Computed values

Formula; Functional; Remark; Energy change on exchange with a surface atom [eV]
single tantalum adatom on copper (100) subjected to 1.5% in-plane biaxial compression; r2SCAN+rVV10; functionals disagree on its spin; -1.448
lone W adatom on an Ag-doped W(110) surface (1/4 of top-layer sites substituted); r2SCAN+rVV10; the added element's arrangement is assumed; -2.466
V adatom on Al(100); r2SCAN+rVV10; -; -0.819
a single Pt adatom on Mo(100); PBEsol; -; -0.092
Os adatom on Ni(100); RPBE; -; -0.834
Mg adatom on Rh(110); PBEsol; -; 0.325
lone Ti atom adsorbed on Pt(111) with both in-plane lattice constants expanded by 3%; PBEsol; -; -0.342